compound; symmetry; system; functional; remark; result
tetragonal Zr2Ni2GaSb; I-42d; (110) surface, 8.4 Å thick film; HSE06; doubtful: it includes the strain energy of another functional's geometry; γ_surf 2.00 J m⁻²
orthorhombic Ru6GeSi5; Pmmm; Co replacing Ru (14-fold site), site fraction 1/12; r2SCAN; -; DOS within ~0.4 eV of EF 0.267 states/eV per atom
orthorhombic La3Al2Ga2; Immm; -; HSE06; -; volume per atom 27.4 A^3/atom
hexagonal Ca3SeC3; P-6m2; (11-20) surface, 4.0 Å thick film; PBEsol; -; electron affinity 2.14 eV
HfZr3Mo4Si4; Pm; -; PBEsol; -; volume per atom 16.4 A^3/atom
CoPd5As; P4/mmm; neutral Pd-on-As antisite, 28-atom cell; r2SCAN; -; "DOS within ~0.4 eV of EF 0.633 states/eV per atom; M_tot per cell 0.000 Bohr magnetons; maximum spin magnetic moment on a single atom 2.412 Bohr magnetons"
monoclinic Y4BiAs2Se; P2/m; Zr replacing Y (next to 3 As, 2 Bi and 1 Se), site fraction 1/16; r2SCAN; -; substitution energy 1.50 eV
orthorhombic HfZr7N8O4; Imm2; -; PBEsol; doubtful: it relaxed to a cell whose proportions differ from the given one's by over 8%; "hole conductivity effective mass (directional harmonic mean) 0.601 m_0; arithmetic mean of the Voigt and Reuss shear moduli 39.29 GPa; polycrystalline Young's modulus (Hill) 108.8 GPa; highest zone-center phonon frequency of the computed cell 841.7 cm^-1; mixing enthalpy with respect to I4/mmm Hf2N2O and I4/mmm Zr2N2O 0.277 meV/atom; Voigt-Reuss-Hill Poisson ratio ν_VRH 0.385"